DFT results

| Compound | System | Method | Remark | Result |
|---|---|---|---|---|
| reaction RuCp2* + O* → Ru(Cp)* + cyclo[CH(O)CHCHCHCH]* on Ru(10-11) | - | harmonic transition-state theory on RPBE//rev-vdW-DF2 | the path may rise further; only an estimate, as no saddle converged | log10 of the forward reaction rate per site in s⁻¹ at unit coverages and 200 °C -3.4; log10 of the forward reaction rate per site in s⁻¹ at unit coverages and 300 °C -0.6; log10 of the forward reaction rate per site in s⁻¹ at unit coverages and 400 °C 1.3; log10 of the site-normalized backward rate constant in s⁻¹ at unit coverages, 300 °C -10.3 |
| H_i in a-Ga-Zn-O (Ga:Zn = 1:5) | mean over samples | HSE06 (relaxed in HSE06) | a learned potential made the glass; not checked against measurements; the RPA puts such levels lower in energy; some of its traps are shallow in r2SCAN, and may ionise in a larger cell | +1/-1 transition level depth below the conduction band edge, from the global-minimum site of each charge state -0.43 eV |